Formula	Space group	System	Functional	Remark	Quadrupole coupling eQVzz/h of ²³Na [MHz]	Net spin on the atom (in its Voronoi cell) [electrons]
rock-salt magnesium oxide	-	complex of Na replacing Mg and a Mg monovacancy, charge +1, spin 2, about C2v symmetry, nucleus: Na with 6 O at 2.21 to 2.25 Å, part of the defect, 2.25 Å from the atom with the most spin	PBEsol on HSE06 geometries	-	-1.14	-0.002
alpha-quartz silica	P3$_{2}$21	complex of Ge replacing Si and Na in an interstitial position, charge 0, spin 1/2, about C1 symmetry, nucleus: Na with 6 O at 2.19 to 2.41 Å, part of the defect, 2.76 Å from the atom with the most spin	DD-PBE0 on HSE06 geometries	this charge is never the stable one	-3.78	0.001